First-principles data

According to PBEsol+D3(BJ), neutral antisite Ga on the In sublattice (site 2 of 2) in rhombohedral indium aluminum gallium sulfide In₂AlGaS₆ (R3, rhombohedral) (30-atom cell) has a calculated widest band gap in the vicinity of the Fermi level of 0.520 eV and a calculated electronic gap between occupied and empty levels of 0.520 eV.